DFT results

| formula | space group | theory | ΔEf [eV per atom] |
|---|---|---|---|
| Tl2Cd2O3 | P21/c | r2SCAN+rVV10 | -0.90 |
| Nb3V2Ge3 | P63/mcm | r²SCAN | -0.50 |
| cubic Pb₃Ca | Pm3̄m | r2SCAN+rVV10 | -0.41 |
| K2Cu9S7 | Imm2 | r²SCAN | -0.49 |
| orthorhombic MgH₂F₄ | Pmn2₁ | r2SCAN+rVV10 | -2.60 |
| SrGa4 | I4/mmm | r²SCAN | -0.48 |
| hexagonal Rh₃HfB₄ | P6₃/m | r²SCAN | -0.59 |
| cubic AlZnIr₂ | Fm3̄m | r²SCAN | -0.67 |
| monoclinic Hg₂AsCl₂ | C2/m | r2SCAN+rVV10 | -0.60 |
| orthorhombic ThLaN₂ | Pmmn | r²SCAN | -1.69 |
| orthorhombic Ga₂RuAc | Cmcm | r²SCAN | -0.51 |
| hexagonal Al₄LaBa | P6/mmm | r²SCAN | -0.39 |
| Lu2Nb2CN3 | R-3m | PBE | -1.29 |
| monoclinic NaBH₃ | C2/c | r²SCAN | -0.35 |
| rhombohedral Pa₃O₄N₂Cl | R3̄m | PBE | -2.85 |
| tetragonal strontium disulfide | I4/mcm | r²SCAN | -1.62 |